Calculated properties

At the ωB97M-V//ωB97X-D3(BJ) level, gaseous GeF2(NH2)2 (name: diaminodifluorogermane) shows a Ge 4p component of the MO hosting the attached electron after geometry relaxation of the anion of 30 %, a Ge 4s component of the MO hosting the attached electron after geometry relaxation of the anion of 26 %, a F 2p component of the MO hosting the attached electron after geometry relaxation of the anion of 16 %, a N 2p component of the MO hosting the attached electron after geometry relaxation of the anion of 15 %, a fraction of the excess-electron orbital not spanned by the occupied free-atom shells at the anion equilibrium geometry of 6 % and an RMS radius of the excess-electron orbital in the relaxed anion of 1.9 Å. According to rev-vdW-DF2//r²SCAN+rVV10, the etch step (*N)2(*NH)SiCl + HF(g) → (*N)2SiClF···*NH2 (HF adding across the Si-N back bond (to *NH)) on β-Si3N4(0001) with a mixed termination of 6.0 NH2 nm⁻² and 6.0 NH nm⁻² (in-plane cell area of 1.50 nm²) (remark: r2SCAN+rVV10 missed its lab check on barriers) has an activation energy from the adsorbed state of 1.46 eV, a saddle-point energy relative to the separated-reactant asymptote of 0.76 eV and a reverse barrier of 0.54 eV. At the RPBE ΔSCF on r²SCAN+rVV10 geometries level, an O atom (bonded to C and Si) of intact adsorbed Si(OEt)4 on clean (110) surface of RuAl (coverage = 1.00/nm2) (remark: its lab check passed, but had no case like this; at best metastable, as a reacted form is lower) shows an O 1s core-level binding energy (CLBE, Fermi-level reference, aligned to one measured peak) of 531.72 eV. At the RPBE//r²SCAN+rVV10 level, the reaction SiH4(g) → SiH3* + H* (dissociative adsorption) at two bonded surface atoms (bare Ge and bare Ge) on H-terminated Ge(110) except at the reaction site (surface supercell of 1.36 nm²) (remark: r2SCAN+rVV10 missed its lab check on barriers) shows an activation energy from the adsorbed state of 0.85 eV, a ΔE_TS with reactants at infinite separation as reference of 1.03 eV, a reverse barrier of 1.80 eV and an E_a,overall (largest energy increase from any state to a later one) of 1.03 eV.